Calculated properties

Neutral antisite Mo on the Co sublattice in Mo₆CoPt in P4/mmm (32-site supercell) was studied in HSE06, where its density of states within about 0.4 eV of the Fermi energy equals 0.648 states/eV per atom, its electron spin polarization in an energy window around E_F equals -5.42 %, its total magnetic moment per cell equals 5.423 Bohr magnetons and its largest atomic spin magnetic moment equals 1.949 Bohr magnetons.
Si substituting for C in Nb2C in Pnma (1 in 8) was studied in rev-vdW-DF2, where its density of states within about 0.4 eV of the Fermi energy equals 0.551 states/eV per atom.
Within SG4, BaPd₂Cu₃ in P6/mmm is found to have a density of states within about 0.4 eV of the Fermi energy of 0.324 states/eV per atom.
Ag₆Cu₅Al in Amm2 was studied in BEEF-vdW, where its density of states within about 0.4 eV of the Fermi energy equals 0.308 states/eV per atom.
Within LDA, Mn₂Cu₂N in P4/mmm is found to have a density of states within about 0.4 eV of the Fermi energy of 0.687 states/eV per atom, an electron spin polarization in an energy window around E_F of -38.22 % and a largest atomic spin magnetic moment of 3.747 Bohr magnetons.
Within PBEsol, a neutral Ir interstitial in Y3IrPdAgIn3 in P3 (27-atom cell) is found to have a density of states within about 0.4 eV of the Fermi energy of 0.532 states/eV per atom.
Within MN12-SX, Cu₂ZnAlTe₄ in Fmm2 is found to have a density of states within about 0.4 eV of the Fermi energy of 0.329 states/eV per atom.
WAl₅ in P6₃22 was studied in r2SCAN, where its density of states within about 0.4 eV of the Fermi energy equals 0.175 states/eV per atom.
Within HSE06, Pt3Pd2Ga in C2/m is found to have a density of states within about 0.4 eV of the Fermi energy of 0.691 states/eV per atom.
Substitutional Cu on the Pd site in MgPdNiIn in F4̄3m (with 25% copper) was studied in SCAN, where its density of states within about 0.4 eV of the Fermi energy equals 0.475 states/eV per atom.
ScIr2In in P4/mmm was studied in PBEsol, where its density of states within about 0.4 eV of the Fermi energy equals 0.228 states/eV per atom.
Within r²SCAN-L, hexagonal close-packed Y is found to have a density of states within about 0.4 eV of the Fermi energy of 1.656 states/eV per atom.
Within PBEsol, substitutional Co on the Fe site (site 2 of 2) in Fe₂TlSnO₆ in R3 (1 out of 8) is found to have a density of states within about 0.4 eV of the Fermi energy of 0.517 states/eV per atom, an electron spin polarization in an energy window around E_F of 10.86 %, a total magnetic moment per cell of 0.354 Bohr magnetons and a largest atomic spin magnetic moment of 3.572 Bohr magnetons.
Sr2Au4CuSi3 in P-4m2 was studied in OFR2, where its density of states within about 0.4 eV of the Fermi energy equals 0.352 states/eV per atom.
A neutral In-on-La antisite in La2NiIn10 in I4/mmm (26-atom cell) was studied in vdW-DF-cx (remark: doubtful), where its density of states within about 0.4 eV of the Fermi energy equals 0.386 states/eV per atom.
Within PBEsol, substitutional Sb on the Ge site (site 3 of 4) in Ge₄C in R3̄m (1 out of 24) is found to have a density of states within about 0.4 eV of the Fermi energy of 0.167 states/eV per atom.
Within r²SCAN+SOC, Pd16TaIn15 in Fm-3m is found to have a density of states within about 0.4 eV of the Fermi energy of 0.404 states/eV per atom.
La3Ni8Sn in Cm was studied in HSE06, where its density of states within about 0.4 eV of the Fermi energy equals 0.531 states/eV per atom.
Ti₂TaNb₈ in C2/m was studied in r²SCAN+D3(BJ)-ATM, where its density of states within about 0.4 eV of the Fermi energy equals 1.408 states/eV per atom.
Within r²SCAN+SOC, HfBi₂ in P4/nmm (remark: doubtful) is found to have a density of states within about 0.4 eV of the Fermi energy of 0.356 states/eV per atom.
Within r2SCAN, Sn substituting for V in ZnV2O4 in I41/amd (1 in 8) (remark: doubtful: the run may have ended in a false, metastable or unconverged electronic or spin state) is found to have a density of states within about 0.4 eV of the Fermi energy of 0.268 states/eV per atom.
Within SCAN+rVV10, a neutral Ag-site vacancy (next to 2 Ag, 6 In and 2 Sn) in Ag₃In₅Sn in Cm (27-site supercell) is found to have a density of states within about 0.4 eV of the Fermi energy of 0.388 states/eV per atom.
Within r2SCAN, substitutional Y on the Sc site (site 2 of 2) in Sc₆PTe₃Se₂ in C2/m (1 out of 18) is found to have a density of states within about 0.4 eV of the Fermi energy of 0.452 states/eV per atom.
Ta2RuCoSi2 in R-3m was studied in HISS, where its density of states within about 0.4 eV of the Fermi energy equals 0.557 states/eV per atom.